Computed values

tetragonal HfSnSe<sub>4</sub> (space group P4<sub>1</sub>22, #91), temperature: 300 by Boltzmann equation in PET-MAD, on a structure that the potential relaxed and DFT didn't -> wave-like tunneling fraction of κ<sub>L</sub> at 300 K from the Boltzmann transport equation with a machine learning potential 8.00 %, relative contribution of four-phonon processes to the scattering of heat-carrying modes at 300 K, from the Boltzmann transport equation with a machine-learned potential 6.0 %, thermal-conductivity-weighted median phonon mean free path at 300 K from the BTE with a machine-learning interatomic potential 95.1 nm, BTE-calculated a-axis lattice thermal conductivity κ<sub>L</sub> at T = 300 K using a machine learning potential (MLP) 2.06 W/(m·K), lattice thermal conductivity along the b axis at 300 K from the Boltzmann transport equation with a machine-learning potential 2.06 W/(m·K), phonon thermal conductivity along the c axis at 300 K from the BTE with an ML potential 2.77 W/(m·K)
rhombohedral MgRh<sub>2</sub>TiO<sub>6</sub> (space group R3, #146) by PBEsol, at 300 K with vibrations -> mean atomic volume at T = 300 K from the PBEsol functional with lattice vibrations 10.34 Å³/atom